Compound	Symmetry	System	lab value	Method	Vacuum work function [eV]
Sc2TlC	P63/mmc	(10-12) surface	-	r²SCAN+rVV10	3.26
Ni$_4$LaAs$_2$	P4$_2$/mnm	(211) surface plane	-	DFT-r2SCAN	3.71
InPd$_2$	Pnma	(100) surface plane	-	DFT-r2SCAN	4.30
MnMoTa$_4$	P4/mmm	(103) surface plane, spin-restricted	-	DFT-r2SCAN	4.74
Er$_5$Ge$_3$C	P6$_3$/mcm	(0001) surface plane	-	DFT-r2SCAN	2.66
Zr$_2$InS$_4$	P2/m	(001) surface plane	-	DFT-r2SCAN	3.89
MgSc$_2$N	P6$_3$/mmc	(10$\bar{1}$0) surface plane	-	DFT-r2SCAN	3.31
BiBa$_3$O	Pm$\bar{3}$m	(211) surface plane	-	DFT-r2SCAN	2.31
TiW7	P4/mmm	(111) surface	-	r²SCAN+rVV10	4.25
9R metallic lithium	-	(01$\bar{1}$2) surface plane	Li (phase not stated): work function = 2.9 eV (relatively uncertain value, field emission)	r²SCAN+rVV10	3.11
Zn$_2$Cu$_6$Ge	P$\bar{1}$	(210) surface plane	-	DFT-r2SCAN	4.78
Zr4FeN2	Cmcm	(012) surface	-	DFT-r2SCAN	3.74